Computed values

When the SiHF2 adsorbate on Rh(100) is calculated with optB88-vdW//rev-vdW-DF2 (remark: the same calculation in rev-vdW-DF2 missed its lab check), the formation energy relative to HF(g), SiH4(g) and H2(g) is -3.73 eV. We ran r2SCAN+rVV10//rev-vdW-DF2 on the OC(O)CFO adsorbate on Ir(100) (remark: the same calculation in rev-vdW-DF2 missed its lab check) and found that its energy of formation from H2O(g), CH4(g), HF(g) and H2(g) is 4.10 eV.